First-principles data

| Crystal | Case | Theory | Remark | Result |
|---|---|---|---|---|
| uncovered Pt(111) substrate | one impact of a neutral 14.3 eV Xe atom, 45° off-normal incidence, aimed along a line 1.84 Å from one top-layer Pt atom and 1.91 Å from another, substrate temperature 0 K, depths relative to the highest substrate atom, negative above it | r²SCAN molecular dynamics | one trajectory, not a mean | kinetic energy of the projectile (at 251.2 fs) 7.02 eV |
| uncovered W(100) substrate | one impact of a neutral 15 eV He atom, perpendicular impact on a slab at 0 K, lateral offsets of 1.65 and 1.80 Å from two uppermost W atoms, depth positive below the highest host atom and negative above | r²SCAN molecular dynamics | one trajectory, not a mean | kinetic energy of the projectile (at 16.2 fs) 0.65 eV; kinetic energy of the projectile (at 18.8 fs) 6.28 eV; kinetic energy of the projectile (at 25.7 fs) 11.19 eV; kinetic energy of the projectile (at 28.4 fs) 12.52 eV; kinetic energy of the projectile (at 31.1 fs) 13.01 eV; kinetic energy of the projectile (at 36.2 fs) 13.25 eV |
| uncovered Cu(111) substrate | one impact of a neutral 25 eV H atom, θ_i = 0° from the normal, aim point 0.1 Å off the topmost Cu, impact parameter b = 0.10 Å (top Cu) and 1.36 Å (Cu, 2.1 Å deep), T_slab = 0 K, depth = 0 at the topmost host atom, positive downward | r²SCAN molecular dynamics | the pseudopotentials make the closest collision's repulsion too high; one trajectory, not a mean; leaves out the loss to the electrons, which may be larger | kinetic energy of the projectile (at 0.1 fs) 25.05 eV; kinetic energy of the projectile (at 1 fs) 26.03 eV; kinetic energy of the projectile (at 1.9 fs) 27.04 eV; kinetic energy of the projectile (at 2.8 fs) 20.93 eV; kinetic energy of the projectile (at 3.4 fs) 0.63 eV; kinetic energy of the projectile (at 4.4 fs) 23.60 eV |
| rearranged form of amorphous SiO2 with F | one impact of a neutral 25 eV Ar atom, incident along the normal, aimed at a point 0.1 Å from the middle of the widest gap between the top atoms, on a line that passes 1.84 Å from F 0.5 Å below the top and 1.56 Å from O 1.2 Å below the top, slab at 0 K, depths below the host's highest atom, negative above it | r²SCAN molecular dynamics | the total energy wasn't well conserved; one trajectory, not a mean; a learned potential made the glass | kinetic energy of the projectile (at 482.4 fs) 0.58 eV |
| Si(100)-(2×1) surface with all dimers doubly occupied by F (one per dimer atom) | one impact of a neutral 25 eV Ar atom, incident along the normal, aimed at a point 0.1 Å from the highest atom, which is F, on a line that passes 0.11 Å from F 1.5 Å above the top and 0.60 Å from Si at the top, slab at 0 K, depths below the host's highest atom, negative above it | r²SCAN molecular dynamics | one trajectory, not a mean | kinetic energy of the projectile (at 1.2 fs) 25.01 eV; kinetic energy of the projectile (at 7.1 fs) 24.86 eV; kinetic energy of the projectile (at 13.1 fs) 22.85 eV; kinetic energy of the projectile (at 19.9 fs) 10.81 eV; kinetic energy of the projectile (at 21.6 fs) 7.23 eV; kinetic energy of the projectile (at 47 fs) 0.37 eV |
| (0001) facet of a graphite crystal | one impact of a neutral 5 eV Ar atom, 60° off-normal incidence, aimed along a line 1.38 Å from one top-layer C atom and 1.31 Å from another, substrate temperature 0 K, depths relative to the highest substrate atom, negative above it | r²SCAN molecular dynamics | the total energy wasn't well conserved; one trajectory, not a mean | kinetic energy of the projectile (at 1.3 fs) 5.03 eV; kinetic energy of the projectile (at 15.6 fs) 5.00 eV; kinetic energy of the projectile (at 28.6 fs) 4.82 eV; kinetic energy of the projectile (at 41.6 fs) 4.38 eV; kinetic energy of the projectile (at 57.2 fs) 3.79 eV; kinetic energy of the projectile (at 72.8 fs) 3.54 eV |
| NH2- and NH-containing a-Si3N4 in a rearranged atomic configuration | one impact of a neutral 25 eV Ar atom, incident along the normal, on a line that passes 1.32 Å from N 3.1 Å below the top and 1.86 Å from N 2.8 Å below the top, slab at 0 K, depths below the host's highest atom, negative above it | r²SCAN molecular dynamics | one trajectory, not a mean; a learned potential made the glass | kinetic energy of the projectile (at 35.3 fs) 5.04 eV; kinetic energy of the projectile (at 53.1 fs) 2.76 eV; kinetic energy of the projectile (at 82.7 fs) 3.85 eV; kinetic energy of the projectile (at 112.5 fs) 3.45 eV; kinetic energy of the projectile (at 143.8 fs) 3.39 eV; kinetic energy of the projectile (at 175 fs) 3.49 eV |
| pristine monoclinic HfO2(-111) | one impact of a neutral 5 eV H atom, incident along the normal, aimed at a point 0.1 Å from the highest Hf atom, on a line that passes 1.69 Å from O at the top and 0.10 Å from Hf 0.9 Å below the top, slab at 0 K, depths below the host's highest atom, negative above it | r²SCAN molecular dynamics | one trajectory, not a mean | kinetic energy of the projectile (at 0.3 fs) 5.03 eV; kinetic energy of the projectile (at 2.3 fs) 5.08 eV; kinetic energy of the projectile (at 4.3 fs) 5.18 eV; kinetic energy of the projectile (at 6.3 fs) 4.87 eV; kinetic energy of the projectile (at 9.2 fs) 0.06 eV; kinetic energy of the projectile (at 10 fs) 1.21 eV |